Computed values

At the r2SCAN ΔSCF on r2SCAN+rVV10 geometries level, an F atom (bonded to 2 Hf of the surface) of reacted F2 (split into 2 × F (on Hf)) on bare monoclinic HfO2(-111) (coverage 0.76 per nm²) (remark: its lab check passed, but had no case like this; other products may be lower) shows a core-level F 1s binding energy (from the vacuum level of the adsorbate-free surface, calibrated to one measured line) of 689.88 eV.
According to RPBE ΔSCF on r2SCAN+rVV10 geometries, an F atom (bonded to Al and 2 Ru of the surface) of reacted SF4 (split into FS (on Ru), F (on Al) and 2 × F (on Al and Ru)) on clean RuAl(110) (adsorbate coverage of 1.00 per nm²) (remark: its lab check passed, but had no case like this; other products may be lower) has a core-level F 1s binding energy (from the Fermi level, calibrated to one measured line) of 684.17 eV.
At the PBEsol ΔSCF on r2SCAN+rVV10 geometries level, an F atom (bonded to C; one of 6 alike) of intact adsorbed hexafluorobutadiene on Ru(0001) slab with an ordered (2×2) overlayer of O adatoms in threefold hcp positions (¼ monolayer) (adsorbate coverage of 0.99 per nm²) (remark: its lab check passed, but had no case like this; at best metastable, as a reacted form is lower; a bond of the surface opens) shows a core-level F 1s binding energy (from the Fermi level, calibrated to one measured line) of 685.38 eV.
According to RPBE ΔSCF on r2SCAN+rVV10 geometries, an F atom (bonded to Sn; one of 4 alike) of gaseous tin tetrafluoride (SnF4) (free gas-phase molecule) has a core-level F 1s binding energy (from the vacuum level, calibrated to one measured line) of 692.71 eV and a core-level F 1s binding-energy shift (relative to F bonded to H in gaseous HF) of -1.60 eV.
At the PBEsol ΔSCF on r2SCAN+rVV10 geometries level, an F atom (bonded to Ir of the surface; accepting an H bond from O) of reacted HF (split into F (on Ir) and H (on O)) on Ir(111), with a quarter layer of O in fcc hollows (2×2) (coverage 0.98 per nm²) (remark: its lab check passed, but had no case like this; other products may be lower) shows a core-level F 1s binding energy (from the Fermi level, calibrated to one measured line) of 682.65 eV.
According to PBEsol ΔSCF on r2SCAN+rVV10 geometries, an F atom (in F5Mo; bonded to Mo; F-Mo 1.92 Å) of reacted MoF6 (split into F5Mo (on N) and F (on Si)) on amorphous Si3N4 surface with 4.3 NH2 and 4.3 NH groups per nm² (adsorbate coverage of 0.86 per nm²) (remark: its lab check passed, but had no case like this; one small patch, and a learned potential made the glass; the surface is metastable, as it has a lower form; other products may be lower; less sure, as electrons probably drifted into a level that the hole pulls down) has a core-level F 1s binding energy (from the vacuum level of the adsorbate-free surface, calibrated to one measured line) of 687.50 eV.
At the r2SCAN ΔSCF on HSE06 geometries level, an added F atom (bonded to 1 C at 1.33 Å; 1.7 Å into the amorphous SiO2 from the interface at the Si face (0001) of 4H-SiC) at a C dangling bond (backed by three Si, a C adatom over a second-layer C) with added F (charge 0; 1.1 Å into the amorphous SiO2 from the interface at the Si face (0001) of 4H-SiC) in a stack of SiO2/4H-SiC (polar faces) (remark: atoms' shifts narrowly missed their lab check; one small model of the interface) shows a core-level F 1s binding energy (from the valence band maximum of 4H-SiC, calibrated to one measured line) of 684.54 eV.
At the PBEsol ΔSCF on r2SCAN+rVV10 geometries level, an F atom (in C4F5; bonded to C; F-C 1.36 Å) of reacted hexafluorobutadiene (split into C4F5 (on Si) and F (on Si)) on Si(100)-(2×1), with one H on each dimer atom (coverage 0.85 per nm²) (remark: its lab check passed, but had no case like this; other products may be lower) shows a core-level F 1s binding energy (from the vacuum level of the adsorbate-free surface, calibrated to one measured line) of 691.74 eV.
According to r2SCAN ΔSCF on r2SCAN+rVV10 geometries, an F atom (bonded to Si of the surface; accepting an H bond from O) of reacted SiF4 (split into CH3F3Si (with CH3 from the slab, with no bond to the surface) and F (on Si)) on low-cristobalite SiO2 (101) facet carrying trimethylsilyloxy groups at 2.4/nm² and OH at 2.4/nm² (adsorbate coverage of 0.61 per nm²) (remark: its lab check passed, but had no case like this; one of several forms of this termination; other products may be lower) has a core-level F 1s binding energy (from the vacuum level of the adsorbate-free surface, calibrated to one measured line) of 691.66 eV.
At the r2SCAN ΔSCF on r2SCAN+rVV10 geometries level, an F atom (bonded to Mo, and to W of the surface; one of 2 alike) of intact adsorbed MoF6 on clean W(110) surface (adsorbate coverage of 0.88 per nm²) (remark: its lab check passed, but had no case like this; partly dissociated, with a bond stretched by over 18%; at best metastable, as a reacted form is lower; may include a change of magnetic state) shows a core-level F 1s binding energy (from the Fermi level, calibrated to one measured line) of 684.16 eV.
At the PBEsol ΔSCF on r2SCAN+rVV10 geometries level, an F atom (in C2F3O2; bonded to C; one of 3 alike) of reacted CF3COOH (split into C2F3O2 (on Ti) and H (on N)) on clean TiN(100) (adsorbate coverage of 0.86 per nm²) (remark: its lab check passed, but had no case like this; other products may be lower; the hole is probably overscreened in this small cell; a charge-transfer final state, so the main line may lie higher) shows a core-level F 1s binding energy (from the Fermi level, calibrated to one measured line) of 688.94 eV.
At the HSE06 ΔSCF on r2SCAN+rVV10 geometries level, an F atom (bonded to Zr of the surface) of reacted XeF2 (split into Xe (on Zr) and 2 × F (on Zr)) on bare monoclinic ZrO2(-111) (coverage 0.75 per nm²) (remark: its lab check passed, but had no case like this; other products may be lower) shows a core-level F 1s binding energy (from the vacuum level of the adsorbate-free surface, calibrated to one measured line) of 688.59 eV.